Calculated properties

formula, symmetry, case, method, remark, result, measured
C12F8N4O2, C2/m, -, HSE06+D3(BJ), doubtful, directionally averaged hole effective mass (harmonic mean) 7.774 m_0, -
SnCd3STe3, P3m1, +0.8% biaxial strain in the (11-20) plane, MS0, doubtful: the gap is so narrow that the bands may be crossed or inverted, computed lowest direct band-gap energy E_dir 1.318 eV, -
ordered SnS0.5Se0.5, -, 2D form, PET-OMat-S (machine-learned potential), -, lowest ω_opt(Γ) (< 0 if imaginary) 51.64 cm^-1, -
ordered NbGa0.75Al0.25, No. 25, -, MS-B86bl, -, formation energy -0.37 eV per atom, -
ordered AlAs0.5Sb0.5, No. 160, -, LDA, -, directionally averaged hole effective mass (harmonic mean) 0.233 m_0; G_VRH 36.34 GPa; VRH Young's modulus 91.54 GPa; C11 117.4 GPa; C12 38.45 GPa, -
HfMn4Ti6Zr, No. 139, at 20 GPa, r2SCAN+rVV10+SOC, "doubtful: the average over energy may be far from the value at the Fermi level itself, and can even change the other way", N(E) within ~0.4 eV of E_F 1.009 states/eV per atom, -
BiFeO6SnSr, No. 146, -, PBEsol, not the ground state, C44 60.33 GPa; largest atomic spin magnetic moment 3.873 Bohr magnetons; Poisson's ratio ν_H in the Hill approximation 0.311; polycrystalline longitudinal sound velocity 5.420 km s⁻¹; polycrystalline shear wave velocity 2.838 km s⁻¹; Θ_D (elastic) 403.6 K, -
Hf4N4Nb, No. 87, -, HSE06, without LO-TO splitting, highest Γ-point phonon frequency 586 cm^-1, -
NTa2, No. 162, under biaxial strain of +1.5% in the (0001) plane, PBEsol, -, computed band gap 0.00 eV, "unstrained NTa2 (phase not stated): band gap 0 eV (metallic, no gap)"
F3In, No. 167, under biaxial strain of -1.5% in the (0001) plane, optB88-vdW, -, total energy per atom referenced to zero strain 1.173 meV atom⁻¹; avg. in-plane stress (+ = tension) -0.899 GPa, -
LiAgGa2Se4, I-4, -, TASK, -, effective mass of electrons 0.25 m_0, -
HgS2Se2Zn3, No. 25, -, PBEsol, -, formation energy -0.59 eV per atom, -
Ba2ScSnO6, P4/mmm, P4/mmm order with 33% unlike pairs, HSE06, -, computed band gap 0.00 eV, -
ordered Ba3Mg0.5Hg0.5, No. 139, -, vdW-DF-C09, -, volume per atom 41.5 Å3/atom, -
MoPt2SSe4Te, No. 8, -, r2SCAN, -, volume per atom 22.0 Å3/atom, -
NiVO3, R-3, -, r2SCAN, -, N(E) within ~0.2 eV of E_F 0.506 states/eV per atom; spin polarisation in the vicinity of the Fermi level 100 %; largest atomic spin magnetic moment 1.602 Bohr magnetons, -
ordered Rb0.25K0.75I, No. 65, -, PBEsol, -, polycrystalline shear wave velocity 1.329 km s⁻¹; Θ_D (elastic) 124.5 K, -
AlMgPt2, No. 123, uniaxial strain ε = -0.5% along [001], r2SCAN, -, volume per atom 14.9 Å3/atom, -
BaSe3Ti, No. 194, uniaxial strain ε = -2% along [0001], HSE06, doubtful, N(E) within ~0.2 eV of E_F 0.086 states/eV per atom, -
MgO6Sc2Sn, No. 146, -, r2SCAN, -, computed band gap 4.51 eV, -
V2MoO6, P-31m, +1.2% biaxial strain in the (0001) plane, HSE06, -, largest atomic spin magnetic moment 1.643 Bohr magnetons, -
V2Ir5Mn, Amm2, -, PET-OMat-S (machine-learned potential), without LO-TO splitting, highest Γ-point phonon frequency 233 cm^-1, -
C14H10B2Cl4O4, No. 2, -, DD-RSH-CAM+SOC, -, computed lowest direct band-gap energy E_dir 5.346 eV, -
Pd6TiY, No. 25, -, SevenNet-l3i5 (machine-learned potential), -, formation energy -0.69 eV per atom, -
AlLiSe4Ti, No. 82, -, HSE06, -, formation energy -1.12 eV per atom, -
BaGa6, Cmcm, -, HSE06, -, computed band gap 0.00 eV, -
Ge4Si7Sn, No. 156, under biaxial strain of +3% in the (0001) plane, PBEsol, -, volume per atom 23.0 Å3/atom, -
Ti2FeCo9, P4/mmm, -, EAM (force field), -, B_0 159 GPa, -
C2Cu2N2SeTe, No. 156, -, PBEsol, -, onset of the high-absorption region (α ≥ 10/μm) 2.721 eV; reflectivity at 589 nm 21.32 %; RI at 589 nm 2.706; optical extinction coefficient at a wavelength of 589 nm 0.155; RI at 193 nm 1.744; optical extinction coefficient at a wavelength of 193 nm 1.181, -
HfS3Se5Zr3, No. 8, -, r2SCAN+rVV10, -, computed lowest direct band-gap energy E_dir 0.776 eV, -
Ca2P4SiSn, No. 82, constrained to the Cd2SnSiP4 lattice, GLLB-SC, doubtful, directionally averaged hole effective mass (harmonic mean) 1.849 m_0, -
Pt5Cu2Al7, Cmmm, -, SOGGA, -, volume per atom 13.8 Å3/atom, -